Simulation summary

[ωB97M-V/SMD//B3LYP-D4] second intermediate in the aqueous cleavage of the Si-Si bond of SiHF-Si on an edge of a ten-atom cage cut from silicon and capped with H, as on a (100) face (a cluster model of silicon) by HF, 3 further explicit waters, etchant at 1 mol/L, associative path; at this point: with the bond broken and a new group on the center: Si-Si WBO (bond to leaving group) = 0.04, intrinsic atomic orbital partial charge on the central silicon atom = 1.32 e, IAO atomic charge on the departing Si atom = -0.30 e
[ωB97M-V/SMD//B3LYP-D4] the first transition state in the aqueous cleavage of the Si-Si bond of Si(SiH3)(PH2)(OH)-SiH3 (a cluster model of silicon with phosphorus) by F⁻, 3 further explicit waters, etchant at 1 mol/L, associative path; at this point: Si-F forms: Si-Si WBO (bond to leaving group) = 0.93, intrinsic atomic orbital partial charge on the central silicon atom = 0.77 e, IAO atomic charge on the departing Si atom = 0.34 e, Si-F WBO (bond being formed) = 0.18